Calculated properties

* amorphous HfO2 film surface with an areal OH density of 6.7/nm², tetrakis(dimethylamido)hafnium adsorbed on a full inhibitor layer of HCOOH (bound by HCOOH + OH* → CHO2* + H2O; 6.7 per nm²), less one molecule per cell,, 1.19 nm² cell: transition-state theory on rev-vdW-DF2//r2SCAN+rVV10 (remark: not checked against measurements; one patch of a glass that a learned potential made; with estimated vibrations) log10[k_des,mol (s⁻¹)] at 150 °C 12.8